{"formula": "monoclinic TlInF₄", "sg": "No. 11", "xc": "derived from HSE06, and from the study of self-trapping (r2SCAN+rVV10, with the carrier's self-interaction removed), with any spin-orbit correction", "calculated band gap (including any spin-orbit correction) minus the self-trapped hole level depth [eV]": 1.82}
{"formula": "(112) tetragonal TiAl₂Ge surface", "sg": "No. 139", "xc": "DFT-r2SCAN", "vacuum work function [eV]": 4.3}
{"formula": "(001) triclinic Zn₂Fe₃(SeO₄)₆ surface", "sg": "No. 2", "case": "on: cation", "xc": "r2SCAN+U", "E_ads (H₂O, metal/metalloid ion site) [eV]": -0.83, "E_ads (NH₃, metal/metalloid ion site) [eV]": -1.19, "relative energy of adsorption ΔEad(H₂O) − ΔEad(NH₃) at a surface metal or metalloid ion [eV]": 0.36}
{"formula": "tetragonal Ni₅AlP", "sg": "No. 123", "xc": "DFT-r2SCAN", "magnetic moment [μB per atom]": 0.0}